DFT-PBEsol run on HfWO4 [Pc, No. 7], +4.5% shear deformation between [001] and [010] (remark: doubtful: the average over energy may be far from the value at the Fermi level itself, and can even change the other way) finished: density of states N(E) averaged over approximately EF ± 0.4 eV = 0.342 states/eV per atom
DFT-PBE run on ordered W0.5Mo0.5Al5 [P312, No. 149], P = 16 GPa finished: density of states N(E) averaged over approximately EF ± 0.4 eV = 0.173 states/eV per atom
DFT-PBE run on WSeTe [Pm], +2% biaxial strain in the (001) plane, other dimensions held finished: density of states N(E) averaged over approximately EF ± 0.4 eV = 0.311 states/eV per atom
DFT-PBE run on Bi-V finished: density of states N(E) averaged over approximately EF ± 0.4 eV = 0.679 states/eV per atom, energy difference ΔE with respect to the C2/m phase = 80.13 meV per atom
DFT-PBE run on Ti6AlSiC4 [P-6m2, No. 187], under biaxial strain of +3% in the (0001) plane (remark: doubtful: the average over energy may be far from the value at the Fermi level itself, and can even change the other way) finished: density of states N(E) averaged over approximately EF ± 0.4 eV = 0.323 states/eV per atom
DFT (LDA) run on Ag2CuIn [P3m1, No. 156] finished: density of states N(E) averaged over approximately EF ± 0.4 eV = 0.306 states/eV per atom
r2SCAN+D3(BJ) run on TiSn3Se8 [P2/m], +1.5% biaxial strain in the (100) plane finished: density of states N(E) averaged over approximately EF ± 0.4 eV = 0.231 states/eV per atom, strain energy = 4.272 meV per atom, mean biaxial stress (tension positive) = 1.692 GPa
DFT-PBEsol run on Ta3SnO6 [P63/mcm] (remark: doubtful) finished: density of states N(E) averaged over approximately EF ± 0.4 eV = 0.226 states/eV per atom
rev-vdW-DF2 run on ZnFeSe2 [P-4m2] (remark: doubtful) finished: density of states N(E) averaged over approximately EF ± 0.4 eV = 0.749 states/eV per atom
DFT-PBEsol run on HfZr2N3 [Cm, No. 8], under uniaxial strain of +2.4% in the [001] direction, other dimensions fixed finished: density of states N(E) averaged over approximately EF ± 0.4 eV = 0.264 states/eV per atom, strain energy = 8.998 meV per atom, stress along the uniaxial loading direction (positive for tension) = 9.962 GPa
GFN1-xTB (tight binding) run on TaMo3Se8 [P-6m2, No. 187], under biaxial strain of -1.6% in the (0001) plane finished: density of states N(E) averaged over approximately EF ± 0.4 eV = 0.287 states/eV per atom, strain energy = 5.048 meV per atom, mean biaxial stress (tension positive) = -2.684 GPa
DFT (LDA) run on CrTaAs2Cl2 [P-6m2, No. 187] finished: density of states N(E) averaged over approximately EF ± 0.4 eV = 0.393 states/eV per atom